At the RPBE on rescaled rev-vdW-DF2 geometries level, Al/Co-terminated CoAl(110) with one outermost Al atom replaced by Pt (remark: the same calculation in rev-vdW-DF2 missed its lab check on pure metals) shows an energy to replace one aluminum atom with platinum using the elemental solids as reservoirs of 0.93 eV. According to HSE06 on r²SCAN geometries, InP (F-43m) with S replacing 3.7% of the P atoms (7.3×10²⁰ cm⁻³) (periodically repeated neutral impurity, at the pure host's r2SCAN+rVV10 lattice constants, SOC not included) (remark: this method missed its lab check) has a calculated E_g(charged) − E_g(neutral) for the undoped host with as many extra electrons in jellium of -0.043 eV. According to a collision-limit estimate on ωB97M-V//PBE0-D3(BJ), the gas-phase reaction ZnCl(NMe2) → Zn(NMe2) + Cl (remark: not checked against measurements) has a log10 of an upper bound on the high-pressure rate constant in s⁻¹ at 200 °C of -32.6, a log10 of an upper bound on the high-pressure rate constant in s⁻¹ at 300 °C of -23.9 and a log10 of an upper bound on the high-pressure rate constant in s⁻¹ at 400 °C of -17.8. At the r²SCAN+rVV10 level, the band of the bend of OH bonded to Si (3 modes per cell) at the reacting site before the step O-H* + SiMe3(NMe2) → O-SiMe3* + HNMe2 on OH-terminated 4H-SiC(0001) (one OH per surface Si atom) (slab model with a cell area of 1.0 nm²) (remark: an idealized termination) shows an ω_harm (lowest mode of the band) of 993 cm-1 and a max. harmonic freq. in the band of 1025 cm-1. According to PBEsol ΔSCF on r²SCAN geometries, interstitial B in diamond cubic Si in Fd-3m (charge -1, atom: Si with 1 B at 1.94 Å and 3 Si at 2.30 to 2.57 Å, part of the defect) (remark: such values missed their lab check; one k-point can split like atoms by about 0.3 eV; the frozen core may make Si's shifts 10 to 20% too large; less sure, as charge may have moved towards the hole) has an E_B(Si 2p) − E_B(Si 2p, perfect crystal) of -0.45 eV. At the r²SCAN+rVV10 level, the Wulff shape of monoclinic (P21/c) ZrO2 (bare, built from the faces (-101), (-111), (001), (010), (011), (100), (101), (110), (111)) (remark: not checked against measurements) shows an area share of the (011) faces of 0.0 %, an area share of the (110) faces of 3 % and an area share of the (101) faces of 0.0 %. At the HSE level, a regular Si-Si bond with added H and OH near the interface of nitrided SiO2 on Si(001) (1.2 angstroms inside the silicon from interface 1) (remark: one site in one model; a metastable level; a lower structure may be missing; includes a wider rearrangement of the stack; this method missed its lab check) shows a +2/+1 CTL with respect to the VBM of Si of 1.02 eV. According to a collision-limit estimate on PBE0-D3(BJ), the gas-phase reaction [Mo(OH)4]2 → 2 Mo(OH)4 (remark: not checked against measurements; a ground state's spin is unsure) has a log10 of an upper bound on the high-pressure rate constant in s⁻¹ at 200 °C of 1.5, a log10 of an upper bound on the high-pressure rate constant in s⁻¹ at 300 °C of 4.8 and a log10 of an upper bound on the high-pressure rate constant in s⁻¹ at 400 °C of 7.1. According to optB86b-vdW, an antiparallel bilayer of PtSe2 in AbC AcB stacking (at +2% biaxial strain, sites lettered from the bottom, anions in capitals) (remark: not checked against measurements) has a calculated band gap of 0.4 eV. According to HISS, (N2)_i in a-InZnO (In:Zn = 1:3) (at the edge of a void, where it stays intact as N2 at net charge 0, neither N attached to a metal, electron chemical potential at the CBM, N2 gas reservoir) (remark: a learned potential made the glass; not checked against measurements; without dispersion; one site in one model) has a defect formation energy, q = 0 of 1.94 eV. At the RPBE//r²SCAN+rVV10 level, the reaction P (adatom) + Si (top layer) → P (top layer) + Si (adatom) (an adatom's exchange into the top layer) on 2×1-reconstructed clean Si(001) (2.36 nm² simulation cell) (remark: not checked against measurements; a bare dimer is flat rather than buckled in some state; the path was followed in a higher electronic state) shows an E_rxn of 0.54 eV. According to r²SCAN, an O atom (bonded to 4 In; 2.67 Å from the defect) at interstitial H (charge -1; as H on metal; nearest metals In at 1.9 Å, In at 1.9 Å, In at 2.7 Å, In at 2.7 Å and In at 3.4 Å) in glassy In2O3 (remark: such values missed their lab check; a learned potential made the glass; usually not the lowest form at this charge; includes a lasting rearrangement of the glass) has a ¹⁷O quadrupolar coupling constant C_Q of 3.67 MHz and a quadrupolar asymmetry of 0.28. According to r²SCAN, an O vacancy plus 2 F near the a-SiO2/a-InGaZnO4 heterointerface, model 2 (depth in a-InGaZnO4 = 3.2 Å, relative to interface 1) (remark: one site in one model; a nearby site is lower; a lower state of another sort isn't counted; a lower structure may be missing; includes a wider rearrangement of the stack; not checked against measurements) has a binding energy of 2 F atoms relative to separate interstitials 7.0 Å into amorphous InGaZnO4 (positive if bound), Fermi level at the amorphous InGaZnO4 valence-band edge of 2.34 eV and an E_B (bound if positive) relative to 2 separate interstitial F atoms at 7.0 Å in a-InGaZnO4, for E_F = E_midgap(a-InGaZnO4) of 3.43 eV. According to r²SCAN+rVV10, one Al atom on free-standing intact monolayer h-BN under 6% biaxial tension (remark: not checked against measurements) has a cross-layer diffusion barrier starting at the landing site of 2.54 eV. According to RPBE, N(0.25 ML)/Cu(100) (remark: the added element's arrangement is assumed) has a WF of 4.8 eV. According to r²SCAN, Ru on Ti's site in amorphous Ti42Si8N50 (mean over sites) (remark: not checked against measurements; a learned potential made the glass; some hops don't start from their lowest state; some hops differ from the host atom's; sites were chosen for an easy hop of the host's atom) has a binding energy to a neighboring Ti vacancy (positive = attractive) of 0.00 eV. At the HSE06-D3(BJ)//r²SCAN+rVV10 level, the reaction [C2H3O2]* + MoO2Cl2 → Cl* + [C2H3O2]MoO2Cl at a full inhibitor layer of acetic acid (bound by AcOH + OH* → C2H3O2* + H2O; 3.4 per nm²), less one molecule per cell, on amorphous WO3 with 4.1 OH per nm² (a model of tungsten's native oxide) (1.46 nm² cell) (remark: not checked against measurements; from a constrained structure, not a true saddle; one patch of a glass that a learned potential made) shows a TS energy relative to separated reactants of 1.26 eV and a surface reaction barrier starting from the adsorbed state of 2.27 eV. According to r²SCAN, an O-O dimer formed by self-trapped holes (peroxide, defect charge +2) in a-InGaZnO4 (on atoms no more than a few Å from an O site at the VB top that originally had one Ga–O bond of 1.87 Å and Zn–O bonds of 1.94 and 2.07 Å) (remark: a learned potential made the glass; not checked against measurements, and a related check on crystals missed; a single hole may be bound too weakly; one site in one model; the holes would rather be in the valence band) has an effective correlation energy U of -0.14 eV. At the rev-vdW-DF2 level, the Si2H6* + Br* -> SiH3SiH2* + HBr* step on the Si-terminated tetragonal WSi2(112) slab (remark: a lower path, on which other bonds change too, may exist) shows a transition-state Si–H bond length for the bond being broken of 1.80 angstrom, a transition-state H–Br distance for the bond being formed of 1.86 angstrom, a ν‡ (magnitude of the imaginary frequency, fixed slab) of 653 cm-1, a transition-state net Bader charge of the adsorbate of -0.34 e and a ZPE(TS) − ZPE(reactant state) of -0.09 eV. At the r²SCAN+rVV10 level, polar Pca2₁ orthorhombic HfO2 ((101) layer biaxially strained by -2%) shows a volume per cation of 32.35 Å3, a mean polar off-site displacement of the anion sublattice from fluorite of 0.299 angstrom and an average in-plane normal stress, (σ_1 + σ_2)/2, tension positive of -8.8 GPa. According to transition-state theory on r²SCAN+rVV10, the reaction N-H* + Hf(MeCp)2Me2 → N-Hf(MeCp)2Me* + CH4 (with that N pulled off the surface in the product's settled form, so that the unit has no bond to the surface; Hf(MeCp)2Me2 = dimethylbis(methylcyclopentadienyl)hafnium) on (3 NH2 + 1 NH3) per 4 top Al atoms on AlN(0001) (A = 1.00 nm², P = 10 Pa) (remark: not checked against measurements; a product has no bond to the surface, and might desorb; the polar slab has an unscreened field) has an activation energy from the local Arrhenius slope for gaseous product desorption at 250 °C of 0.13 eV, a log10(A_des / s⁻¹) for the gaseous product at 250 °C of 13.0 and a common logarithm of k_des in s⁻¹ for the volatile product at 250 °C of 11.8. According to LDA, Si-substituted Pbca HfO2 (antipolar orthorhombic), Si/(all cations) = 6.25% (coherent with the (111) plane of the polar phase at +1% biaxial strain, in its own most stable orientation, one SQS supercell (Hf30Si2O64)) (remark: not checked against measurements) has a minimum pseudocubic lattice parameter of 4.966 angstrom, an intermediate axis length of the pseudocubic unit cell of 5.003 angstrom and a pseudocubic long-axis length of 5.175 angstrom. At the scalar-relativistic MP2 level, an isolated neutral S–Os atom pair (lowest-energy electronic solution found, vs. two non-interacting atoms) (remark: not checked against measurements; lacks spin-orbit coupling, which matters here) shows an interaction energy ΔE_int at 1 Å of 123.1 eV, an interaction energy ΔE_int at 1.1 Å of 74.96 eV, an interaction energy ΔE_int at 1.2 Å of 44.22 eV, an interaction energy ΔE_int at 1.3 Å of 24.95 eV, an interaction energy ΔE_int at 1.5 Å of 5.099 eV and an interaction energy ΔE_int at 1.6 Å of 0.427 eV. According to transition-state theory on r²SCAN+rVV10, the reaction [C6H6N]* + TiCl4 → Cl* + [C6H6N]TiCl3 at a full inhibitor layer of aniline (bound by aniline + OH* → C6H6N* + H2O; 2.7 per nm²) on amorphous TiO2 with 4.1 OH/nm² (A = 1.46 nm², P = 10 Pa) (remark: not checked against measurements; a lower path may exist; from a constrained structure, not a true saddle; in the adsorbed product the ligand only bridges to the surface; one patch of a glass that a learned potential made; the products lie above the transition state; the top may be a constrained point on the way into the layer; with estimated vibrations) has a base-10 logarithm of the per-site net rate in s⁻¹ at 150 °C, assuming no competing reactions of -5.3, a base-10 logarithm of the per-site net rate in s⁻¹ at 250 °C, assuming no competing reactions of -1.1 and a base-10 logarithm of the per-site net rate in s⁻¹ at 350 °C, assuming no competing reactions of 1.2. According to PBE0-D3(BJ)//ωB97X-D3(BJ), gaseous SiH3Et (name: ethylsilane) (remark: not checked against measurements) has a vertical IE of 10.65 eV and an adiabatic ionisation energy of 9.60 eV. At the RPBE//rev-vdW-DF2 level, Al(CH3)Cl/Al3Sc(111) with mixed Al/Sc termination (remark: the same calculation in rev-vdW-DF2 missed its lab check) shows a formation energy referenced to solid Al and gas-phase CH4, HCl and H2 of -1.11 eV. According to r²SCAN+rVV10, the reaction WOCl4 → WOCl3* + Cl* (with one of the surface's O pulled off it and onto the W in the product's settled form) on amorphous Al2O3 with 7.2 OH/nm² (1.11 nm² periodic slab model) (remark: this method missed its lab check on barriers; a higher saddle may lie on the way; includes a surface proton's move; one patch of a glass that a learned potential made; other bonds change too; the slab has a lower form) has a surface reaction barrier starting from the adsorbed state of 0.62 eV. According to harmonic transition-state theory on rev-vdW-DF2, the elementary step CCHCHCHC* + O* → CCHCHCC* + OH* on Rh(211) (remark: this method missed its lab check on barriers) has a base-10 logarithm of the per-site forward rate constant in s⁻¹ at 200 °C and unit coverages of -2.5, a base-10 logarithm of the per-site forward rate constant in s⁻¹ at 300 °C and unit coverages of 0.2, a base-10 logarithm of the per-site forward rate constant in s⁻¹ at 400 °C and unit coverages of 2.1 and a base-10 logarithm of the per-site reverse rate constant in s⁻¹ at 300 °C and unit coverages of 2.2. According to optB88-vdW//rev-vdW-DF2, Ir(PF3)/IrSi(011), Si-terminated, axes b < a < c (remark: the same calculation in rev-vdW-DF2 missed its lab check) has a formation energy referenced to solid Ir and gas-phase HF, PH3 and H2 of -2.58 eV. At the LDA level, an AbA–CbC bilayer heterostructure with MoSe2 beneath H-MoSTe (atomic planes Te, Mo, S from the top down) (stacking written from the bottom layer up, anion sites capitalized, lattice mismatch fully accommodated by strain) (remark: not checked against measurements) shows a total energy relative to the AbA BaB configuration of 13.62 meV per unit cell, a d_int (distance between the layers' facing atomic planes) of 2.924 angstrom, a ΔV (top vacuum − bottom vacuum) of 1278.1 mV, a frequency of the shearing vibration between rigid layers of 17.9 cm-1 and an interlayer breathing mode frequency in the rigid-layer approximation of 27.5 cm-1. At the CCSD(T)//PBE0-D3(BJ) level, the gas-phase reaction SbBr2 → SbBr + Br shows a bond dissociation energy at 298 K (as an enthalpy) of 252.2 kJ/mol. According to transition-state theory on HSE06-D3(BJ)//r²SCAN+rVV10, the reaction O-[C3H9Si]* + MoCl5 → O-MoCl4* + [C3H9Si]Cl at a full inhibitor layer of (dimethylamino)trimethylsilane (bound by SiMe3(NMe2) + H* → SiC3H9* + C2H7N; 2.8 per nm²), less one molecule per cell, on amorphous SiO2 with 4.1 OH/nm² (A = 1.45 nm², P = 10 Pa) (remark: not checked against measurements; an unconfirmed saddle; one patch of a glass that a learned potential made; the slab has a lower form; with estimated vibrations) has a log10 of the rate constant from the adsorbed state in s⁻¹ at 400 °C of -2.2.